RuIrZnGe (F-43m, cubic) / DFT-r2SCAN / Ru 4d electron count per atom (filled states): 7.7 / occupied Ru 4d band center relative to the Fermi level: -2.24 eV / Ir 5d electron count per atom (filled states): 8.3 / occupied Ir 5d band center relative to the Fermi level: -3.03 eV / Zn 3d electron count per atom (filled states): 9.9 / occupied Zn 3d band center relative to the Fermi level: -7.37 eV
Y2NiIr (Fm-3m, cubic) / DFT-r2SCAN / Y 4d electron count per atom (filled states): 2.2 / occupied Y 4d band center relative to the Fermi level: -2.61 eV / Ni 3d electron count per atom (filled states): 8.9 / occupied Ni 3d band center relative to the Fermi level: -1.62 eV / Ir 5d electron count per atom (filled states): 8.1 / occupied Ir 5d band center relative to the Fermi level: -2.74 eV
C10H14B2Cl4CuN2O4 (P-1, triclinic) / r²SCAN+rVV10 / Cl 3p electron count per atom (filled states): 5.6 / barycentre of the filled part of the Cl 3p band referenced to the valence band edge Ev: -1.78 eV
Rb4CePa3S12 (Im-3m, cubic) / r²SCAN+rVV10 / Pa 5f electron count per atom (filled states): 1.7 / occupied Pa 5f band center relative to the Fermi level: -1.34 eV / S 3p electron count per atom (filled states): 4.5 / occupied S 3p band center relative to the Fermi level: -1.73 eV